PBEsol+DMFT gives orthorhombic Mn2Fe2In3Ga [Fmmm, #69] (remark: not the ground state) a largest long-lived d-shell local moment in the paramagnetic state of 3.115 μ_B and a max. instantaneous d moment of 3.352 μ_B.